Computed values

Compound; Symmetry; Case; Theory; Remark; E_form [eV]
Ti3AuC; Cmcm; neutral Ti-on-Au antisite, 30-atom cell, from the pure elements; PET-OMat-S (machine-learned potential); -; 1.66
Na4 O4 Ti1; P1̄; neutral native oxygen interstitial (Oᵢ), 36-atom cell, chemical potentials of the pure elements; r2SCAN+rVV10; doubtful: it includes the strain energy of another functional's geometry; 0.09
Cr1 Rh8; I4/mmm; neutral rhodium vacancy (V_Rh) (next to 2 Cr and 10 Rh), 27-atom cell, Rh-rich growth conditions; HSE; doubtful: it includes the strain energy of another functional's geometry; 2.69
As1 Sb1 Sn1 Sr2; P1̄; neutral antisite strontium on the antimony sublattice (Sr_Sb), 30-atom cell, chemical potentials of the pure elements; HSE; doubtful: it includes the strain energy of another functional's geometry; 1.27
Fe4RhPt; F-43m; neutral Rh-on-Pt antisite, 24-atom cell, from the pure elements; HSE; doubtful: it includes the strain energy of another functional's geometry; 0.53
Ta3MoS6Se2; Imm2; neutral Ta vacancy (next to 4 S and 2 Se), 24-atom cell, from the pure elements; HSE06+D3(BJ); doubtful: it includes the strain energy of another functional's geometry; 7.00
C4 Hf2 Nb3 Ti3; P3m1; neutral titanium vacancy (V_Ti) (site 1 of 3), 48-atom cell, chemical potentials of the pure elements; PET-OMAD-S (machine-learned potential); -; 4.76
As2 K3 Na2 Rb1; P3m1; neutral sodium vacancy (V_Na) (site 1 of 2), 32-atom cell, chemical potentials of the pure elements; LDA; doubtful: it includes the strain energy of another functional's geometry; 1.35
Hf1 Pt4 S4 Se6; C2/m; neutral selenium vacancy (V_Se) (site 1 of 3), 30-atom cell, chemical potentials of the pure elements; rVV10; -; 1.91
Cd5 Se4 Te2 Zn1; Cm; neutral cadmium vacancy (V_Cd) (site 5 of 5), 36-atom cell, chemical potentials of the pure elements; PET-OMat-S (machine-learned potential); -; 2.54
Nb1 Pd6 Sn1; P4/mmm; neutral palladium vacancy (V_Pd) (next to 2 Nb, 8 Pd and 2 Sn), 32-atom cell, chemical potentials of the pure elements; MS1; doubtful: it includes the strain energy of another functional's geometry; 1.92
Mo3 Se6 Ta1 Te2; Cm; neutral tellurium vacancy (V_Te) (next to 1 Mo and 2 Ta), 24-atom cell, chemical potentials of the pure elements; HSE; doubtful: it includes the strain energy of another functional's geometry; 1.83
PdNi7GeSi7; Pm; neutral Si vacancy (site 3 of 7), 32-atom cell, from the pure elements; PET-MAD-S 1.6 (machine-learned potential); -; 1.69
Rb2Sn2O3; R-3m; neutral Sn vacancy, 28-atom cell, from the pure elements; r²SCAN; -; 4.63
As4 In7 N2 P1; Imm2; neutral native phosphorus interstitial (Pᵢ), 28-atom cell, chemical potentials of the pure elements; GAM; doubtful: it includes the strain energy of another functional's geometry; 1.37
BaHf4S8; R-3m; neutral Ar interstitial, 26-atom cell, from the pure elements; r2SCAN+SOC; doubtful: it includes the strain energy of another functional's geometry; 0.46